| Compound | Space group | Case | Functional | Remark | Result | measured |
|---|---|---|---|---|---|---|
| BaTiO₃ | Amm2 | biaxially strained by +2% in the (100) plane, cell otherwise fixed | PBEsol | - | calculated band-gap energy 2.31 eV | unstrained BaTiO3 (P4mm): band gap = 3.1 eV (single crystal) |
| ordered Mg₀.₂₅Zn₀.₇₅O | Amm2 | - | r2SCAN+D3(BJ) | - | cell volume per atom 11.7 Å³ per atom | - |
| TbV₂Ir₃ | Imma | - | PBE | - | E_f -0.48 eV atom⁻¹ | - |
| ordered Ge₀.₅Si₂.₅N₄ | Pm | -1% [100] uniaxial strain | PET-OMat-S (machine-learned potential) | - | cell volume per atom 10.9 Å³ per atom | - |
| rhombohedral In₂O₃ | - | +1% biaxial strain parallel to (0001) | HSE06@PBE | - | calculated smallest valence-to-conduction band gap at the same k-point 2.627 eV | unstrained In2O3 (Ia-3): band gap = 2.6 eV |
| CdMnS₂ | I4̄2d | - | SevenNet-0 (machine-learned potential) | - | frequency of the lowest Γ-point optical mode (negative values denote imaginary frequencies) 64.67 cm-1 | - |
| TiV₂NbO₈ | C2/m | - | PBE | - | frequency of the lowest Γ-point optical mode (negative values denote imaginary frequencies) -149.8 cm-1 | - |
| TiVO₄ | P2₁/m | -4.5% biaxial strain parallel to (100) | PBE | - | lattice constant b 3.545 Å; unit-cell edge length c 8.615 Å | - |
| CuPt-ordered GaP₀.₅As₀.₅ | - | +1.6% [0001] uniaxial strain | PBE | - | cell volume per atom 22.5 Å³ per atom | - |
| Co₂Ni₂SiGe₃ | Pm | -0.8% biaxial strain parallel to (001) | PBEsol | - | cell length a 5.204 Å; lattice constant b 3.276 Å; unit-cell edge length c 5.878 Å; density 7.974 g/cm3; mean NN distance 2.295 Å; shortest Co–neighbor distance in the first coordination shell 2.319 Å | - |
| YPbPSe | P4/mmm | constrained to the YPbPS lattice | PBE | doubtful | density of electronic states g(E) within roughly 0.2 eV on either side of the Fermi level 0.051 states/eV per atom | - |
| SrPdO₂ | P4/mmm | constrained to the BaPdO₂ lattice | PBE | doubtful | density of electronic states g(E) within roughly 0.2 eV on either side of the Fermi level 0.574 states/eV per atom | - |
| Ge₂C | Imma | - | PET-OMAD-S (machine-learned potential) | - | cell volume per atom 14.8 Å³ per atom | - |
| Bi2Te2Se | - | sheet | r2SCAN | - | CBM effective mass 0.11 m_e | - |
| TaSnS₈ | P422 | - | PBE | - | E_f -0.26 eV atom⁻¹ | - |
| Sc₂InGaN₄ | I4/mmm | +1.5% biaxial strain parallel to (001) | PBE | doubtful: the gap is so narrow that the bands may be inverted | CBM effective mass 0.19 m_e | - |
| Y3Sc3FeSb2 | Amm2 | +1% uniaxial strain along [010] | PBEsol | - | cell volume per atom 23.6 Å³ per atom | - |
| BiTaC₂ | R3m | - | PBE+D3(BJ) | - | cell volume per atom 18.5 Å³ per atom | - |
| CsTlCl₂ | P3̄m1 | constrained to the CsTlBr₂ lattice | PBE | - | mean NN distance 3.498 Å; mean distance between the chlorine site and the 6 closest atoms 3.544 Å | - |
| MoSe₂ | - | isolated sheet | SCAN | - | frequency of the lowest Γ-point optical mode (negative values denote imaginary frequencies) 173.8 cm-1 | - |
| FeCd₁₅Al₄ | R3 | - | PBE | - | cell length a 10.98 Å; unit-cell edge length c 12.21 Å | - |
| Ru₄GeC₃ | R3m | - | PBEsol | - | E_f 0.50 eV atom⁻¹ | - |
| Li₂PdGa | F4̄3m | - | PBEsol | - | density 5.742 g/cm3; mean NN distance 2.613 Å; cell length a 6.035 Å; mean distance between the palladium site and the 8 closest atoms 2.613 Å | - |
| Ti2S3Se | - | sheet, on the lattice of Hf2S3Se | HSE06 | - | electron affinity 5.20 eV | - |